elementary step acac* + H2O2* -> Hacac* + OOH* on the Ir(111) surface, Hacac: acetylacetone (enol), acac: acetylacetonate
functional: harmonic transition-state theory on rev-vdW-DF2
remark: this method missed its lab check on barriers; a lower minimum lies just before the saddle
log10 of the forward rate constant in s⁻¹ (200 °C, per site at unit coverages): 12.2
log10 of the forward rate constant in s⁻¹ (300 °C, per site at unit coverages): 12.4
log10 of the forward rate constant in s⁻¹ (400 °C, per site at unit coverages): 12.6